Simulation summary

According to a mean-field microkinetic model on rev-vdW-DF2 (worse than guessing on published processes), Rh thermal ALD on Rh(100) with Rh(C2H4)2(acac) as precursor and HCOOH as co-reactant (doses: 10 Pa for 2 s then 100 Pa for 10 s, with 5 s purges, acac: acetylacetonate) (remark: this model missed its lab check; the model has no sink for the precursor's carbon, so any that stays limits growth; no growth of Rh, with solid C favoured; that may be false, as this functional puts deposition too far uphill) has a net growth per cycle (GPC) of Rh at 100 °C of 0.00 atoms/nm², a net growth per cycle (GPC) of Rh at 200 °C of 0.00 atoms/nm² and a net growth per cycle (GPC) of Rh at 300 °C of 0.034 atoms/nm².